Calculated properties

We ran vdW-DF2 on Cd2 S3 Sn4 Te3 (P2/m) and found that its formation energy per atom is -0.39 eV/atom. When Ga2 Se1 Te1 (P63mc) is calculated with PET-MAD-S 1.6+D3(BJ) (machine-learned potential), the formation energy per atom is -0.54 eV/atom.